Task: estimate the LDA result for Ge2SbAlTe5 in P3m1 (P3m1-type order, 30% pairs of dissimilar atoms) (remark: doubtful: it includes the strain energy of another functional's geometry).
Answer: total energy with respect to the P3m1 configuration with 20% unlike-atom pairs 7.105 meV/atom

Task: estimate the PBE result for Zn4S2SeTe in P3m1 (P3m1 order with 40% unlike pairs) (remark: doubtful: it includes the strain energy of another functional's geometry).
Answer: total energy with respect to the P3m1 configuration with 20% unlike-atom pairs 1.039 meV/atom

Task: estimate the MACE-MPA-0 (machine-learned potential) result for Ge2SbGaTe5 in P3m1 (P3m1-type order, 40% pairs of dissimilar atoms) (remark: doubtful: it includes the strain energy of another functional's geometry).
Answer: total energy with respect to the P3m1 configuration with 20% unlike-atom pairs 7.547 meV/atom

Task: estimate the SCAN result for ordered Mg0.5Cd0.25Zn0.25O in P3m1 (P3m1-type order, 30% pairs of dissimilar atoms) (remark: doubtful: it includes the strain energy of another functional's geometry).
Answer: total energy with respect to the P3m1 configuration with 20% unlike-atom pairs 3.309 meV/atom

Task: estimate the LDA result for HfTa2NbN4 in P-6m2 (P-6m2 order with 40% unlike pairs) (remark: doubtful: it includes the strain energy of another functional's geometry).
Answer: total energy with respect to the P3m1 configuration with 20% unlike-atom pairs -5.731 meV/atom

Task: estimate the PET-MAD-S 1.6 (machine-learned potential) result for PbGe2SnTe5 in P3m1 (P3m1-type order, 40% pairs of dissimilar atoms) (remark: doubtful: it includes the strain energy of another functional's geometry).
Answer: total energy with respect to the P3m1 configuration with 20% unlike-atom pairs 9.767 meV/atom

Q: What does SevenNet-l3i5 (machine-learned potential) give for ordered Mg0.25Hg0.25Zn0.5S in P3m1 (P3m1-type order, 40% pairs of dissimilar atoms)?
A: The total energy with respect to the P3m1 configuration with 20% unlike-atom pairs is -4.530 meV/atom.

Task: estimate the LDA result for Janus SnSSe in P3m1 (P3m1-type order, 50% pairs of dissimilar atoms) (remark: doubtful: it includes the strain energy of another functional's geometry).
Answer: total energy with respect to the P3m1 configuration with 20% unlike-atom pairs 2.273 meV/atom